DFT results

SevenNet-l3i5 (machine-learned potential) gives tetragonal RuSn₂ (I4/mcm, tetragonal) a ΔHf of -0.2 eV per atom.